First-principles data

cubic N2O4 (Im-3), no spin
functional: r²SCAN+rVV10
theoretical direct band gap: 3.13 eV

Zn2HfO4 (Pc)
functional: r²SCAN
theoretical direct band gap: 1.80 eV

NiCoMnMo4B7N7SeS7Cl6 (P-3)
functional: HSE06
theoretical direct band gap: 1.86 eV